Computed values

amorphous InGaZnO4 of low density (5.24 g/cm³), H atom (of a hydroxyl; nearest O at 0.964 and 2.64 Å; its O has Ga at 1.95 Å (which has 5 O), In at 2.28 Å (6 O)) at interstitial H (charge -1; as a hydroxyl; nearest metals Ga at 2.4 Å, Zn at 2.8 Å, In at 2.9 Å, Ga at 3.0 Å and Ga at 3.2 Å)
functional: LAK on r²SCAN geometries
remark: such values missed their lab check, which had only other elements; a learned potential made the glass; it may ionize in a larger cell; metals trap two of the electrons, and in HSE06 such forms are almost never as stable as charge +1; includes a lasting rearrangement of the glass
²H QCC (C_Q): 0.309 MHz
EFG asymmetry parameter η: 0.06